{"formula": "YMn2Si2", "sg": "I4/mmm", "xc": "HSE", "remark": "doubtful", "lowest zone-centre optic mode frequency (negative when imaginary) [cm-1]": 154.0}
{"formula": "Sn2CdAs2", "sg": "R-3m", "xc": "r²SCAN", "lowest zone-centre optic mode frequency (negative when imaginary) [cm-1]": 61.76}
{"formula": "ordered VW0.5Mo0.5", "sg": "Fm-3m", "case": "external pressure of 6 GPa", "xc": "HSEsol", "lowest zone-centre optic mode frequency (negative when imaginary) [cm-1]": 199.5}
{"formula": "Cr2Co", "sg": "Fd-3m", "case": "-1.5% biaxial strain in the (111) plane", "xc": "PET-MAD-S 1.6 (machine-learned potential)", "lowest zone-centre optic mode frequency (negative when imaginary) [cm-1]": 134.7}
{"formula": "Ga4GeBi2Se", "sg": "I-42m", "xc": "GGA-PBEsol", "lowest zone-centre optic mode frequency (negative when imaginary) [cm-1]": 39.97}
{"formula": "ordered Ba0.5Ca0.5AgTeF", "sg": "P4mm", "case": "external pressure of 1 GPa", "xc": "GGA-PBEsol", "lowest zone-centre optic mode frequency (negative when imaginary) [cm-1]": 53.97, "average high-frequency dielectric constant": 6.915, "static refractive index n(0) averaged over directions": 2.630}
{"formula": "PbTe", "sg": "P6_3/mmc", "case": "+0.8% strain applied along the [11-20] axis", "xc": "r²SCAN", "lowest zone-centre optic mode frequency (negative when imaginary) [cm-1]": -29.00}
{"formula": "BaMgS2O8", "sg": "P-3m1", "xc": "MACE-MPA-0 (machine-learned potential)", "lowest zone-centre optic mode frequency (negative when imaginary) [cm-1]": -79.20}